DFT results

r2SCAN gives a single interstitial Ag atom in a-SiOCN:H with 11% H (charge: +1, configurational average over supercells) (remark: the glass is a bond-switching model) a Bader net charge qB of Ag at the initial site of the migration path of 0.69 e, an initial-state total magnetic moment for migration of 0.0 μ_B, a nearest-neighbour distance of Ag in the initial state of migration of 2.33 Å and a host strain energy at the start of the migration path of 0.38 eV.
r2SCAN predicts that one extra Ag atom in titanium(IV) carbide in No. 225 (on a C site, having kicked out the C atom) has a Bader charge on Ag of -0.38 e, a μ(Ag) of 0 μ_B, a V_rel of 22.5 Å³, a shortest Ag-C interatomic distance of 2.20 Å and a shortest Ag-Ti interatomic distance of 2.40 Å.
r2SCAN predicts that one excess Ag atom in hydrogenated a-SiCN at 39 at.% H (charge: +1, configurational average over supercells) (remark: the glass is a bond-switching model) has a Bader net charge qB of Ag at the initial site of the migration path of 0.55 e, an initial-state total magnetic moment for migration of 0.0 μ_B, a nearest-neighbour distance of Ag in the initial state of migration of 2.25 Å and a host strain energy at the start of the migration path of 0.42 eV.
r2SCAN predicts that amorphous ZrB2 with one Zr atom replaced by Ag (avg. over sites) (remark: a learned potential made the glass) has a Bader charge of Ag of -0.06 e, an Ag Bader volume of 17.0 Å³, an Ag magmom of 0 μ_B and a nearest-neighbor distance of Ag of 2.35 Å.